First-principles data

HfRhNiCu in Pmmm, -0.8% (001) biaxial strain by r2SCAN → unit-cell parameter a 3.568 angstrom, b-axis length 3.855 angstrom, unit-cell parameter c 3.984 angstrom, volumetric mass density 12.23 g/cm3, average nearest-neighbor distance 2.626 angstrom, distance from copper to the closest atom in its first coordination shell 2.626 angstrom
RuO2 in P42/mnm, +2% biaxial strain in the (110) plane by r2SCAN → unit-cell parameter a 4.504 angstrom, unit-cell parameter c 3.170 angstrom, volumetric mass density 6.877 g/cm3, average nearest-neighbor distance 1.951 angstrom, distance from oxygen to the closest atom in its first coordination shell 1.926 angstrom, distance from oxygen to the furthest atom in its first coordination sphere 2.022 angstrom; vs measured: unstrained RuO2 (P42/mnm): a = 4.49, c = 3.106 Å; unstrained RuO2 (tetragonal, P42/mnm): density = 6.97 g/cm³ (relative density)
Ti4MoWAl6 in C2/m, ε_[010] = +0.8%, uniaxial by r2SCAN → unit-cell parameter a 8.124 angstrom, b-axis length 8.475 angstrom, unit-cell parameter c 5.821 angstrom, volumetric mass density 5.598 g/cm3, average nearest-neighbor distance 2.695 angstrom, distance from tungsten to the closest atom in its first coordination shell 2.685 angstrom
MgTaRuIr in F-43m by r2SCAN → unit-cell parameter a 6.238 angstrom, volumetric mass density 13.64 g/cm3, average nearest-neighbor distance 2.701 angstrom
Ta2W2CN3 in Pm by r2SCAN → unit-cell parameter a 5.710 angstrom, b-axis length 2.918 angstrom, unit-cell parameter c 5.807 angstrom, volumetric mass density 15.43 g/cm3, average nearest-neighbor distance 2.184 angstrom, cell angle beta (conventional cell) 119.3 degrees
CaGaH5 in P21, +3% biaxial strain in the (001) plane by r2SCAN → unit-cell parameter a 4.751 angstrom, b-axis length 4.110 angstrom, unit-cell parameter c 7.867 angstrom, volumetric mass density 2.483 g/cm3, distance from hydrogen to the furthest atom in its first coordination sphere 2.605 angstrom, εzz (z normal to the (001) plane) -2.175 %
PdCu4 in I4/m by r2SCAN → unit-cell parameter a 5.763 angstrom, unit-cell parameter c 3.674 angstrom, volumetric mass density 9.814 g/cm3, average nearest-neighbor distance 2.529 angstrom, distance from palladium to the closest atom in its first coordination shell 2.590 angstrom, distance from palladium to the furthest atom in its first coordination sphere 2.598 angstrom
ScInS2 in P6_3/mmc, -4.5% (0001) biaxial strain by HSE06 → unit-cell parameter a 3.570 angstrom, unit-cell parameter c 15.25 angstrom, volumetric mass density 4.419 g/cm3, average nearest-neighbor distance 2.685 angstrom, distance from sulfur to the closest atom in its first coordination shell 2.546 angstrom, distance from sulfur to the furthest atom in its first coordination sphere 2.546 angstrom